At the DFT (PBEsol) level, ordered Ta0.5Nb0.5N [P-6m2, #187] shows a phonon-limited resistivity at 300 K along the best direction, with spin-orbit coupling of 29.26 μΩ cm, a ratio of the highest to the lowest resistivity by direction, with spin-orbit coupling of 11.71, a phonon-limited resistivity at 77 K by Ziman's formula, with spin-orbit coupling of 2.48 μΩ cm, a rise of the phonon-limited resistivity with temperature at 300 K, with spin-orbit coupling of 0.491 % per K, a Drude lifetime of the electrons at 300 K, with spin-orbit coupling of 36.6 fs and a plasma energy in PBEsol, with spin-orbit coupling of 1.78 eV.